formula & case & theory & remark & infrared intensity (per cell, field normal to the surface) [km/mol] \\
\hline
α-cristobalite SiO2(101) with 4.9 single silanols per nm² & band of the rock of CH3 bonded to Si (the higher in wavenumber of 2 such; 4 modes per cell) at the reacting site after the step O-H* + SiMe3(NC4H8) → O-SiMe2(NC4H8)* + CH4, 1.6 nm² cell & DFT (PBEsol) & not checked against measurements; the product may have lower forms & 53 \\